Calculations on a C atom (in C2H7O3Si; bonded to 3 H and O; one of 2 alike) of the adsorbed product of the step O-Si(nPr)(OMe)2* + H2O → O-Si(OH)(OMe)2* + C3H8 (earlier: Si(nPr)(OMe)3 binds at O-H and loses OMe as MeOH) on (101) surface of α-cristobalite SiO2 with a single-silanol density of 4.9 nm⁻² (adsorbate coverage of 0.61 per nm²) with r2SCAN on r2SCAN+rVV10 geometries (remark: the product may have lower forms) yield a Bader charge of C (ground state) of 0.45 e, a Bader charge of C (with the core hole, counting its charge) of -0.56 e and an adsorbate's gain of Bader electrons with the core hole (which overstates the charge transfer) of 0.08.